{"compound": "a-In–Ga–Zn–O with cation ratio In:Ga:Zn = 1:3:2", "system": "Zn atom (neighbours O at 1.93, 2.03, 2.03 and 2.05 Å; nearest metal Ga at 2.73 Å; 4.69 Å from the defect) at an O vacancy (charge +1; the missing O was bonded to 1 In, 1 Ga and 2 Zn; nearest metals Ga at 1.6 Å, Zn at 1.8 Å, In at 2.6 Å, Zn at 2.8 Å and Ga at 3.4 Å)", "method": "LAK on r²SCAN geometries", "remark": "a learned potential made the glass; this form is never the stable one in HSE06", "net s spin on the atom (in its PAW sphere) [electrons]": 0.002, "net p spin on the atom (in its PAW sphere) [electrons]": 0.003, "net d spin on the atom (in its PAW sphere) [electrons]": 0.003}
{"compound": "amorphous InGaZnO₄ with a low mass density of 4.75 g cm⁻³", "system": "H atom (neighbours In at 1.86 Å (which has 4 O), In at 2.02 Å (5 O); nearest O at 2.77 and 2.82 Å) at an O vacancy holding one H (charge 0; as H on metal; the missing O was bonded to 2 In and 1 Ga; nearest metals Ga at 1.8 Å, In at 2.2 Å, In at 2.4 Å, Ga at 3.3 Å and Zn at 3.3 Å)", "method": "HSE06 on r²SCAN geometries", "remark": "a learned potential made the glass; it may ionize in a larger cell; this form is never the stable one in HSE06", "net s spin on the atom (in its PAW sphere) [electrons]": 0.012}
{"compound": "amorphous Ga2O3", "system": "Ga atom (neighbours O at 1.83, 1.85 and 1.94 Å; nearest metal Ga at 3.06 Å; 1.91 Å from the defect) with the most spin in its sphere at an O vacancy (charge +1; the missing O was bonded to 3 Ga; nearest metals Ga at 1.9 Å, Ga at 2.2 Å, Ga at 2.6 Å, Ga at 2.7 Å and Ga at 2.9 Å)", "method": "HSE06 on r²SCAN geometries", "remark": "a learned potential made the glass; this form is never the stable one in HSE06", "net s spin on the atom (in its PAW sphere) [electrons]": 0.154, "net p spin on the atom (in its PAW sphere) [electrons]": 0.113, "net d spin on the atom (in its PAW sphere) [electrons]": 0.005}
{"compound": "amorphous Ga-Zn mixed oxide with a molar Ga-to-Zn ratio of 5:1", "system": "Ga atom (neighbours O at 1.81, 1.84 and 1.85 Å; H at 1.59 Å; nearest metal Ga at 3.06 Å; 1.59 Å from the defect) at an O vacancy holding one H (charge 0; as H on metal; the missing O was bonded to 3 Ga and 1 Zn; nearest metals Ga at 1.6 Å, Ga at 1.9 Å, Ga at 2.3 Å, Zn at 2.7 Å and Ga at 3.4 Å)", "method": "HSE06 on r²SCAN geometries", "remark": "a learned potential made the glass; this form is never the stable one in HSE06", "net s spin on the atom (in its PAW sphere) [electrons]": 0.025, "net p spin on the atom (in its PAW sphere) [electrons]": 0.032, "net d spin on the atom (in its PAW sphere) [electrons]": 0.005}